## post-reaction complex of the gas-phase silylation Ta(N(CH<sub>3</sub>)<sub>2</sub>)5 + Si<sub>2</sub>H<sub>6</sub> → Ta(N(CH<sub>3</sub>)<sub>2</sub>)4(SiH<sub>3</sub>) + SiH<sub>3</sub>N(CH<sub>3</sub>)<sub>2</sub>, 2S+1 = 1
ωB97X-D3(BJ) results
Ta–N distance (bond broken in the reaction): 4.39 Å
Ta-N Mayer bond order (bond broken by the reaction): 0.00
scissile Si–Si bond distance: 3.84 Å
Mayer bond order of the Si-Si bond cleaved in the reaction: 0.00
distance between the Ta and Si atoms that become bonded in the reaction: 2.63 Å
Ta-Si MBO (bond formed on reaction): 0.97